Calculated properties

When the hafnium zirconium platinum germanide HfZr2Pt4Ge4 (space group Immm, No. 71) (under 4 GPa pressure) is calculated with r2SCAN (remark: doubtful: the average over energy may be far from the value at the Fermi level itself, and can even change the other way), the density of states within about 0.4 eV of the Fermi energy is 0.299 states/eV per atom.

When the cadmium silver zinc phosphide Cd3Ag2Zn2P4 (space group P-3m1, No. 164) is calculated with vdW-DF-cx, the density of states within about 0.4 eV of the Fermi energy is 0.239 states/eV per atom.

We ran LDA on Fe4B3 (space group C2/c) (+4.5% shear strain between [001] and [010]) and found that its density of states within about 0.4 eV of the Fermi energy is 0.641 states/eV per atom, its spin polarization near E_F is -33.10 % and its maximum local spin moment is 1.875 μB.

When the hafnium tin platinum sulfide HfSnPt2S8 (space group P2/m, No. 10) (same cell size and shape as TiSnPt2S8) is calculated with revTPSS, the density of states within about 0.4 eV of the Fermi energy is 0.193 states/eV per atom.

When FePtPd3Ir3 (space group Pmm2) (spins 120° spiral) is calculated with LDA, the density of states within about 0.4 eV of the Fermi energy is 1.156 states/eV per atom, the maximum local spin moment is 2.571 μB and the ΔE vs. the FM-start solution is -33.58 meV per Fe atom.

We ran r2SCAN on intermetallic Nb6Cr5Ni (space group Immm, No. 71) (uniaxial strain ε = -2.4% along [001]) and found that its density of states within about 0.4 eV of the Fermi energy is 0.901 states/eV per atom, its total energy per atom referenced to zero strain is 3.717 meV atom⁻¹ and its axial stress under uniaxial loading (tensile positive) is -3.688 GPa.

When the titanium cobalt germanide TiCo6Ge6 (space group P6/mmm, No. 191) is calculated with r2SCAN+rVV10, the density of states within about 0.4 eV of the Fermi energy is 0.630 states/eV per atom.

We ran PBEsol on intermetallic IrMn (space group P4/mmm, No. 123) (+2.4% shear deformation between [110] and [001]) and found that its density of states within about 0.4 eV of the Fermi energy is 0.986 states/eV per atom, its maximum local spin moment is 2.017 μB, its total energy per atom referenced to zero strain is 5.293 meV atom⁻¹ and its σ_shear is 5.632 GPa.

When HfNbO4 (space group Pc) is calculated with WC, the density of states within about 0.4 eV of the Fermi energy is 0.443 states/eV per atom.

We ran PBEsol on Co3PO7 (space group R3m) (remark: not the ground state; doubtful: the average over energy may be far from the value at the Fermi level itself, and can even change the other way) and found that its density of states within about 0.4 eV of the Fermi energy is 0.560 states/eV per atom.

We ran PBEsol on the tantalum chromium sulfide TaCr3S8 (space group R-3m, No. 166) (parallel spin alignment) and found that its density of states within about 0.4 eV of the Fermi energy is 0.526 states/eV per atom, its spin polarization near E_F is 64.17 % and its maximum local spin moment is 2.352 μB.

We ran PBEsol on the palladium cobalt nickel silicide PdCoNi2Si8 (space group R-3m, No. 166) (under 6 GPa pressure) and found that its density of states within about 0.4 eV of the Fermi energy is 0.228 states/eV per atom.

We ran r2SCAN on the strontium hafnium ruthenium oxide Sr4Hf3RuO12 (space group P4/mmm, No. 123) (same cell size and shape as Ba4Hf3RuO12) and found that its density of states within about 0.4 eV of the Fermi energy is 0.110 states/eV per atom, its spin polarization near E_F is -74.78 % and its maximum local spin moment is 1.622 μB.

When NbMo3Se7Te (space group P3m1, No. 156) is calculated with HSE06+D3(BJ), the density of states within about 0.4 eV of the Fermi energy is 0.191 states/eV per atom.

We ran r2SCAN+SOC on the platinum cobalt nickel silicide PtCoNi2Si8 (space group R-3m, No. 166) (under 6 GPa pressure) and found that its density of states within about 0.4 eV of the Fermi energy is 0.172 states/eV per atom.

We ran HSE06 on Ga2AlN2P (space group P6_3mc, No. 186) (uniaxial strain ε = -1.5% along [1-100]) and found that its density of states within about 0.4 eV of the Fermi energy is 0.030 states/eV per atom.

We ran r2SCAN-L on the titanium indium gallium nitride Ti9In2GaN3 (space group P-3m1, No. 164) and found that its density of states within about 0.4 eV of the Fermi energy is 1.122 states/eV per atom.

We ran mBEEF on the lead indium oxide Pb7In3O2 (space group Cmmm, No. 65) and found that its density of states within about 0.4 eV of the Fermi energy is 0.399 states/eV per atom.

When delta-Ni2Si (uniaxial strain ε = +2% along [010]) is calculated with r2SCAN+rVV10, the density of states within about 0.4 eV of the Fermi energy is 0.406 states/eV per atom, the total energy per atom referenced to zero strain is 3.414 meV atom⁻¹ and the axial stress under uniaxial loading (tensile positive) is 5.146 GPa.

When Nb3Si5C8 (space group P3m1, No. 156) is calculated with PBEsol, the density of states within about 0.4 eV of the Fermi energy is 0.351 states/eV per atom.

We ran r2SCAN on W3Si5C8 (space group P3m1, No. 156) and found that its density of states within about 0.4 eV of the Fermi energy is 0.345 states/eV per atom.

When R-phase NiTi (space group P-3, No. 147) (uniaxial strain ε = -0.5% along [0001]) is calculated with PBEsol, the density of states within about 0.4 eV of the Fermi energy is 1.192 states/eV per atom, the total energy per atom referenced to zero strain is 0.083 meV atom⁻¹ and the axial stress under uniaxial loading (tensile positive) is -0.494 GPa.

When the manganese chromium gallium sulfide Mn2Cr3GaS8 (space group R-3m, No. 166) is calculated with PBEsol (remark: not the ground state), the density of states within about 0.4 eV of the Fermi energy is 0.236 states/eV per atom, the spin polarization near E_F is 59.74 %, the Hill shear modulus is 32.95 GPa, the modulus of elasticity (Hill average) is 88.28 GPa, the C11 is 136.7 GPa and the C12 is 67.71 GPa.

We ran r2SCAN+SOC on Mo3VS8 (space group Cmcm) and found that its density of states within about 0.4 eV of the Fermi energy is 0.317 states/eV per atom.